Calculated properties

AcLi3P2 (space group P-3m1) / PET-OMat-S (machine-learned potential) / K0 53 GPa
Al6MoNb (space group C2/m), Zr substitutional on Nb (Zr_Nb), 1 out of 4 / PBEsol+DMFT / highest long-lived on-site d-electron moment in the paramagnetic (PM) phase 0.406 Bohr magnetons / maximum equal-time d-shell moment 1.750 Bohr magnetons
Cd5STe4 (space group Cm) / HSE06 / computed Eg 1.10 eV
MnInScSe3 (space group Cmcm), Pb substitutional on In (Pb_In), 1 out of 6 / r2SCAN (remark: not the ground state) / density of states N(E) averaged over approximately EF ± 0.4 eV 0.086 states/eV per atom / DOS spin polarization near EF -77.99 % / total spin moment ms of the cell 29 Bohr magnetons / maximum local spin moment 4.276 Bohr magnetons
Sb2AsS2 (space group C2/m) / rev-vdW-DF2 / density of states N(E) averaged over approximately EF ± 0.4 eV 0.047 states/eV per atom
Mo4Nb3 (space group R-3), W substitutional on Nb (W_Nb), 1 out of 12 / PBEsol / density of states N(E) averaged over approximately EF ± 0.4 eV 0.585 states/eV per atom
HfGe2 (space group Cmcm), (110) surface, 3.7 Å film / PBEsol / computed Eg 0.00 eV; vs measured: bulk HfGe2 (Cmcm): band gap = 0 eV (a metal, no gap)
Ga2In2PAs3 (space group Pm), neutral In vacancy (V_In) (next to 3 As and 1 P), 32 atoms per supercell, pure elements as reference / PBEsol / ΔEf 3.13 eV